Calculated properties

When Ga2TiO5 [No. 63] is calculated with DFT-r2SCAN, the D_calc is 5.00 g/cm³, the energy above the convex hull of competing phases is 43 meV per atom and the E_coh is 5.58 eV atom⁻¹. We ran HSE06 with spin-orbit coupling on Cu2ZnSiTe4 [I-4] and found that its computed bandgap energy is 1.04 eV. Measurements on Cu2ZnSiTe4 (stannite, I-42m) find a band gap of 1.47 eV (300 K, direct).